Calculated properties

| formula | space group | theory | net magnetization [μ_B/atom] |
|---|---|---|---|
| ZrO2 | P21/m | PBE | 0.0 |
| LuRhB | I41md | r2SCAN | 0.0 |
| Ni$_5$B | Cmcm, #63 | r2SCAN | 0.0 |
| rubidium hydrosulfide | P4/nmm, #129 | r2SCAN | 0.0 |
| SbSBrCl$_6$ | P$\bar{1}$, #2 | r2SCAN+D4 | 0.0 |
| CsRbWO$_4$ | Pnma, #62 | HSEsol | 0.0 |
| AgHgAlI6 | Fdd2 | r2SCAN+D4 | 0.0 |
| Li$_2$Mg$_3$SnTe$_2$ | R$\bar{3}$m, #166 | r2SCAN | 0.0 |
| Cs$_4$NaBr$_3$ | Im$\bar{3}$m, #229 | r2SCAN+rVV10 | 0.0 |
| AgICl$_8$ | C2/c, #15 | PBE | 0.0 |
| Cs$_2$MgCdH$_6$ | P$\bar{3}$m1, #164 | PBE0 | 0.0 |
| LiIrGe | P4/nmm | PBEsol | 0.0 |